DFT results

| Formula | System | Method | Remark | Ns↑ − Ns↓ in the atom's PAW sphere [electrons] | Atomic p spin population (PAW sphere) [electrons] | d spin density integrated over the atom's PAW sphere [electrons] |
|---|---|---|---|---|---|---|
| a-InGaZnO₄ model prepared by cooling at 3 K/ps | In atom (neighbours O at 2.05, 2.15 and 2.33 Å; nearest metal Ga at 3.20 Å; 1.7 Å from the defect) with the most spin in its sphere at an O vacancy (charge +1; the missing O was bonded to 1 In, 1 Ga and 2 Zn; nearest metals In at 1.7 Å, Ga at 2.0 Å, Zn at 2.3 Å, Zn at 2.6 Å and Ga at 3.5 Å) | HSE06 on r2SCAN geometries | a learned potential made the glass; this form is never the stable one in HSE06 | 0.230 | 0.110 | -0.004 |